Calculated properties

DFT (r2SCAN) gives WCrIr6 [P4/mmm] a magnetic moment of 0.27 μB/atom.
DFT (r2SCAN) gives Ba8PdAu2N [Cmmm] an interband ε2 (3 eV) of 4.2 and an interband ε2 (5 eV) of 3.7.